* CaSnCl4 (space group P4/nmm): PET-OMAD-S (machine-learned potential) (remark: doubtful: it includes the strain energy of another functional's geometry) energy of formation -1.56 eV per atom
* Ag2CuBr3 (space group P-3m1): PBE+D3(BJ) mean electron mass 0.19 electron masses
* 1T-TiTe2 (space group P-3m1), at 2 GPa: optB88-vdW density of states within about 0.2 eV of the Fermi level 0.459 states/eV per atom, mean Fermi velocity 4.768 10⁵ m/s
* Cs2NaScBr6 (space group Fm-3m), on the lattice of Cs2NaScI6: DFT (PBEsol) mean electronic relative permittivity 2.907, long-wavelength refractive index (mean over directions) 1.705, birefringence (extraordinary less ordinary index) 0.000
* Pt3NiGe2Si2 (space group Pm), +2.4% uniaxial strain along [001]: vdW-DF-cx density of states within about 0.4 eV of the Fermi level 0.307 states/eV per atom
* SeS2 (space group C2), -1% biaxial strain in the (010) plane: PBE+D3(BJ) static permittivity 9.9
* SrIr2 (space group Fd-3m), +2% biaxial strain in the (001) plane, other dimensions held: DFT (PBEsol) density of states within about 0.2 eV of the Fermi level 1.095 states/eV per atom, energy relative to the unstrained cell 15.84 meV/atom, mean in-plane stress, positive in tension 6.582 GPa
* ordered Ge0.875Sn0.125 (space group Cm): GFN1-xTB (tight binding) elastic Debye temperature 269.8 K
* Bi4O4Cl3Br (space group Amm2), +3% biaxial strain in the (001) plane, other dimensions held: vdW-DF2 (remark: doubtful) hole mass (harmonic mean over directions) 1.869 m_e
* Cd4GeSiO8 (space group P3m1): AM05 energy of formation -1.52 eV per atom
* Cu3Sn (space group P63/mmc), -1.5% uniaxial strain along [1-100]: r2SCAN meta-GGA (remark: doubtful: the k-mesh, or the interpolation on it, may be too coarse) lattice constant c 4.250 Å
* Si3C2Ge (space group I-4m2): r2SCAN meta-GGA volume 13.2 Å³ per atom